Li8SiGeO8 (Amm2)
functional: DFT (PBEsol)
ΔH$_{mix}$ relative to Li$_4$GeO$_4$ (Cmcm) and Li$_4$SiO$_4$ (Cmcm): 1.459 meV per atom